The (100) surface plane of AlN6Sc4Y (space group C2/m, monoclinic) (14.2-Å-thick slab) was studied in HSE06 (remark: doubtful: the cell's symmetry or starting geometry may have kept it from a lower structure), where its theoretical E_g (direct) equals 1.024 eV.
Ba2CuGa7 (space group P4mm, tetragonal) was studied in WC (remark: doubtful), where its N(E) within ~0.4 eV of E_F equals 0.349 states/eV per atom.
Neutral Vac_O in Lu5OSn3 (space group Fmmm, orthorhombic) (supercell size: 36 atoms) was studied in PBEsol, where its N(E) within ~0.4 eV of E_F equals 0.626 states/eV per atom.
Neutral Vac_In (next to 1 In, 2 S and 1 Se) in GaIn3S3Se (space group Pm, monoclinic) (32-atom host supercell, chemical potentials taken from the elemental phases) was studied in HSE06, where its defect formation energy equals 3.6 eV.
Within HISS, the (010) surface plane of CdCu2S3SeSi (space group Cm, monoclinic) (3.9-Å-thick slab) is found to have a theoretical energy band gap of 3.2 eV.
Within SevenNet-0 (machine-learned potential), Fe6Ga4Ge3Si5 (space group Amm2, orthorhombic) is found to have a bulk modulus of 132 GPa.
A (100)-cut slab of RuZn3 (around 7 angstroms thick, outermost zinc swapped out for lithium) was studied in HSE06, where its N(E) within ~0.2 eV of E_F equals 0.274 states/eV per atom, its spin polarization ratio near the Fermi energy equals 34.04 % and its largest single-site spin moment (m_max) equals 1.048 μ_B.
WMo2Al8 (space group C2/m) was studied in PBEsol, where its N(E) within ~0.4 eV of E_F equals 0.201 states/eV per atom, its polycrystalline shear modulus in the Voigt-Reuss-Hill approximation equals 110.7 GPa, its Hill Young's modulus E_H equals 267.4 GPa, its ν_VRH equals 0.208, its speed of sound (longitudinal, polycrystalline) equals 7.064 km/s and its transverse sound velocity v_t of the polycrystalline aggregate equals 4.288 km/s.
Within HISS, NiSbO4 (space group I41md) (remark: doubtful) is found to have a theoretical energy band gap of 1.1 eV.
Within HSE12s, the (110) surface plane of thorium disulfide (space group Fm-3m, cubic) (11.7-Å-thick slab) is found to have a theoretical E_g (direct) of 2.478 eV.
Neutral Vac_Mo (site 4 of 4) in Mo15Nb (space group Pm-3m, cubic) (supercell size: 32 atoms) was studied in r²SCAN+D3(BJ)-ATM, where its N(E) within ~0.4 eV of E_F equals 0.564 states/eV per atom.
BaNi2P3 (space group P21/c) was studied in PBEsol, where its N(E) within ~0.4 eV of E_F equals 0.314 states/eV per atom.
The (100) surface plane of B2GaP3 (space group Imm2, orthorhombic) (6.7-Å-thick slab) was studied in N12 (remark: doubtful: it includes the strain energy of another functional's geometry), where its surface energy per unit area equals 1.1 J/m².
KH3Cu2S2O10 (space group C2/m) was studied in r²SCAN+D3(BJ), where its largest single-site spin moment (m_max) equals 0.727 μ_B.
Within PBEsol, In_Ag in Ag2PtY (space group I4/mmm, tetragonal) (1 out of 18) is found to have a ΔE_sub of 0.1 eV.
Within r2SCAN, the (100) surface plane of Pd2Sc2Sn (space group P4/mbm, tetragonal) (3.7-Å-thick slab) is found to have an average nearest-neighbor distance of 2.729 Å, a film thickness t from the outermost nuclear positions of 2.507 Å and a shortest interatomic contact of 2.649 Å.